Computed values

| compound | space group | theory | energy of mixing from SiGe and SiC in the Pm structure [meV/atom] |
|---|---|---|---|
| monoclinic Si2GeC | Pm | PET-MAD-S 1.6 (machine-learned potential) | 50.11 |